DFT results

## alpha-Al2O3 (R-3c), Cl on O's site next to interstitial O, charge +1, C1 symmetry
HSE06 at r2SCAN's lattice results
remark: the structure may be metastable in r2SCAN
bond length O-O (at the defect): 1.386 Å

## Si$_2$N$_2$O in the amorphous state, reaction Si-O + H2 → Si-H + H-O of one molecule with one Si-O bond, at one 1.64 Å bond picked for a low transition state, with the attacked Si bonded to 1 O and 3 N, and the leaving O to 2 Si at an angle of 115° to the bond
PBE0-D3(BJ) on r2SCAN+rVV10 geometries results
remark: the same calculation in r2SCAN+rVV10 missed its lab check on reaction energies; a learned potential made the glass; the attacked bond doesn't fully break
reaction energy (from the free gas and the empty glass, negative if favourable): 0.97 eV

## [VO(C$_2$HO$_4$)(OH)(H$_2$O)$_2$]⁺ in aqueous solution, octahedral, singlet, ligand bound by 2 carboxyl O, protonated at carboxyl O; ligand, in any protonation state: oxalate
ωB97M-V/SMD//B3LYP-D4 with 12 explicit outer waters results
remark: a species often fell apart among outer waters
total intrinsic atomic orbital charge on the outer waters: 0.64 e

## a free-standing (-101) film of 8 cation layers cut from monoclinic (P21/c) Hf0.5Zr0.5O2, Hf and Zr in alternate planes, with 1 × (O added as a peroxide) on each face per 35 Å² cell
r2SCAN+rVV10 results
remark: not checked against measurements; the k-mesh can miss a band edge
electron affinity (from the bulk band edge, face with the higher vacuum level): 4.01 eV
electron affinity (from the bulk band edge, face with the lower vacuum level): 2.84 eV

## Ga$_2$Se$_3$ monolayer in the α-In$_2$Se$_3$ structural family, at -2% biaxial strain, relaxed from a polar start, fourfold metal below and sixfold above
GGA-PBEsol results
remark: not checked against measurements
lattice constant: 3.696 Å
thickness between its outer atomic planes: 6.37 Å
height of the middle anion above the metals' mean: 0.368 Å
out-of-plane 2D polarization (positive upward): -10.77 pC/m
electrostatic potential step (vacuum above minus below): -1.217 V
mean in-plane 2D stress (positive if tensile): -2.77 N/m

## reaction Ru(dmbd)* → Ru(CH3C(CH)C(CH2)CH3)* + H* on Ru(10-11), dmbd: 2,3-dimethylbutadiene
rev-vdW-DF2 results
C-H distance in the transition state (breaking bond): 1.61 Å
magnitude of the transition state's imaginary frequency (rigid slab): 814 cm-1
net Bader charge on the adsorbate in the transition state: -0.37 e
zero-point correction to the forward barrier: -0.15 eV

## [Co(H$_2$O)$_6$]³⁺(aq) + C$_2$H$_8$N$_2$(aq) ⇌ [Co(C$_2$H$_8$N$_2$)(H$_2$O)$_4$]³⁺(aq) + 2 H$_2$O, ligand, in any protonation state: ethylenediamine
ωB97M-V/C-PCM//B3LYP-D4 with no outer waters results
remark: the same calculation in ωB97M-V/SMD missed its lab check
log10 of the binding constant at 25 °C: 34.6

## SnO$_2$ (P42/mnm) at a substitutional Nb doping level of 5.7×10²⁰/cm³ (2.08% of Sn positions), periodic array of neutral dopants, at the undoped r2SCAN lattice, no spin-orbit coupling
LAK on r2SCAN geometries results
remark: not checked against measurements; dopant states pin the Fermi level, so the carrier count is an estimate
mean energy of the lowest Nb d level in the conduction band (above the valence band edge): 2.97 eV
bottom of the lowest Nb d level in the conduction band (above the valence band edge): 2.95 eV
top of the lowest Nb d level in the conduction band (above the valence band edge): 2.98 eV
filling of the lowest Nb d level in the conduction band: 7 %
share on Nb of the lowest Nb d level in the conduction band: 72 %